DFT results

Q: What does the Bethe-Salpeter equation for an X-ray absorption spectrum (on r²SCAN's bands) give for ordered Ba0.5Sr0.5ZrO3 (#107) (remark: at one of O's 2 sites)?
A: The cross-section at the first peak of the O K edge by the Bethe-Salpeter equation is 2.17 Mb.

Task: estimate the the Bethe-Salpeter equation for an X-ray absorption spectrum (on r²SCAN's bands) result for LN-type zinc metatitanate.
Answer: cross-section at the first peak of the O K edge by the Bethe-Salpeter equation 1.37 Mb

Task: estimate the the Bethe-Salpeter equation for an X-ray absorption spectrum (on r²SCAN's bands) result for Ta3LuO9 (#11) (remark: at one of O's 6 sites).
Answer: cross-section at the first peak of the O K edge by the Bethe-Salpeter equation 1.93 Mb

Task: estimate the the Bethe-Salpeter equation for an X-ray absorption spectrum (on r²SCAN's bands) result for cadmium(II) chromate (#63) (remark: at one of O's 2 sites).
Answer: cross-section at the first peak of the O K edge by the Bethe-Salpeter equation 2.97 Mb